First-principles data

With r2SCAN+rVV10, we obtain for an N atom (bonded to N and C, and to Hf of the surface) of intact adsorbed benzotriazole on bare (-111) surface of monoclinic HfO2 (adsorbate coverage of 0.76 per nm²) (remark: at best metastable, as a reacted form is lower) a bond length N-N of 1.31 Å, a bond length N-C of 1.37 Å, a bond length N-Hf (to the surface) of 2.45 Å and a height above the adsorbate-free surface's top heavy atom of 0.9 Å.